Simulation summary

crystal & space group & case & functional & result & observed \\
\hline
W$_{3}$Bi$_{2}$O$_{12}$ & P2$_{1}$/c & gap: HSE06, wavelength: 589, thickness: 500 & r2SCAN with independent particles and HSE06's gap, at 589 nm & refractive index at 589 nm, if that lies below the direct gap 2.239; birefringence at 589 nm, if that lies below the direct gap 0.076 & - \\
xanthiosite (nickel arsenate) & P2$_{1}$/c & gap: own, wavelength: 589, thickness: 50 & r2SCAN+U with independent particles and r2SCAN+U's gap, at 589 nm & refractive index at 589 nm, if that lies below the direct gap 2.05; birefringence at 589 nm, if that lies below the direct gap 0.064 & - \\
PdMnTeO$_{6}$ & P$\bar{3}$1c & gap: HSE06, wavelength: 589, thickness: 200 & r2SCAN+U with independent particles and HSE06's gap, at 589 nm & refractive index at 589 nm, if that lies below the direct gap 2.79; birefringence at 589 nm, if that lies below the direct gap 0.310 & - \\
GaScN$_{2}$ & Pmc2$_{1}$ & gap: HSE06, wavelength: 589, thickness: 500 & r2SCAN with independent particles and HSE06's gap, at 589 nm & refractive index at 589 nm, if that lies below the direct gap 2.44; birefringence at 589 nm, if that lies below the direct gap 0.035 & - \\
garnet-type Ga$_{2}$Cd$_{3}$Ge$_{3}$O$_{12}$ & - & - & an independent-particle absorption spectrum (r2SCAN, shifted to HSE06's gap) & refractive index at 589 nm, if that lies below the direct gap 1.94; calculated height of the onset of absorption above the band gap 0.68 eV; birefringence at 589 nm 0.000; refractive index at 589 nm 1.938 & refractive index 1.96 (at 589 nm) \\
Ti$_{2}$In$_{2}$O$_{7}$ & C2/m & gap: HSE06, wavelength: 589, thickness: 500 & r2SCAN with independent particles and HSE06's gap, at 589 nm & refractive index at 589 nm, if that lies below the direct gap 2.021; birefringence at 589 nm, if that lies below the direct gap 0.066 & - \\
NaInW$_{2}$O$_{8}$ (sodium indium tungstate) & P2/c & gap: HSE06, wavelength: 589, thickness: 500 & r2SCAN with independent particles and HSE06's gap, at 589 nm & refractive index at 589 nm, if that lies below the direct gap 2.11; birefringence at 589 nm, if that lies below the direct gap 0.064 & - \\
Ca3Ga2Si3O12 & Ia-3d & - & an independent-particle absorption spectrum (r2SCAN, shifted to HSE06's gap) & refractive index at 589 nm, if that lies below the direct gap 1.76; calculated height of the onset of absorption above the band gap 0.60 eV; birefringence at 589 nm 0.000; refractive index at 589 nm 1.763 & refractive index 1.771 (at 589 nm) \\
SrY2O4 & Pnma & gap: HSE06, wavelength: 589, thickness: 500 & r2SCAN with independent particles and HSE06's gap, at 589 nm & refractive index at 589 nm, if that lies below the direct gap 1.934; birefringence at 589 nm, if that lies below the direct gap 0.037 & - \\
chalcopyrite CuBSe$_{2}$ & - & gap: HSE06, wavelength: 589, thickness: 500 & r2SCAN+rVV10 with independent particles and HSE06's gap, at 589 nm & refractive index at 589 nm, if that lies below the direct gap 3.071; birefringence at 589 nm, if that lies below the direct gap 0.020 & - \\
foordite tin niobate & - & gap: HSE06, wavelength: 589, thickness: 500 & r2SCAN with independent particles and HSE06's gap, at 589 nm & refractive index at 589 nm, if that lies below the direct gap 2.60; birefringence at 589 nm, if that lies below the direct gap 0.321 & - \\
Zn2PN3 & Cmc21 & gap: HSE06, wavelength: 589, thickness: 500 & r2SCAN with independent particles and HSE06's gap, at 589 nm & refractive index at 589 nm, if that lies below the direct gap 2.18; birefringence at 589 nm, if that lies below the direct gap 0.009 & - \\